Computed values

Re₃Mn₃In₂C₂ in P4mm, +1% biaxial strain parallel to (110)
functional: SevenNet-l3i5 (machine-learned potential)
remark: not the ground state
volume: 13.7 Å³/atom

InVS₂Se₂ in Cm
functional: PBE+D3(BJ)
lattice constant a: 11.23 Å
lattice constant b: 3.629 Å
lattice constant c: 6.618 Å
density: 4.928 g/cm³
mean distance to the nearest neighbour: 2.434 Å
β of the conventional cell: 104.3 °

trinickel silicide in Pm3̄m
functional: WC
lowest optical phonon at the zone centre (negative if imaginary): 201.3 cm⁻¹

SD-Li₂PNO₂, +3% biaxial strain parallel to (010)
functional: DFT (PBEsol)
longest distance from P to its first shell of neighbours: 1.651 Å
strain normal to the (010) plane: -1.530 %

PbZnTe₂ in R3̄m
functional: AM05
volume: 28.3 Å³/atom

HfSnGe₄Si₂O₁₆ in C2/m, +1.5% [001]/[010] shear strain
functional: HSE06@PBE
computed smallest direct gap: 4.021 eV

Al₂ScInN₄ in I4̄m2
functional: r2SCAN meta-GGA
remark: doubtful
hole mass (harmonic mean over directions): 0.596 m_e

Sr2MnVO6 in Pmm2, on the lattice of Ba2MnVO6
functional: DFT (PBEsol)
density of states within about 0.2 eV of the Fermi level: 0.215 states/eV per atom
spin polarisation near the Fermi level: 9.71 %
largest spin moment on one atom: 2.890 μB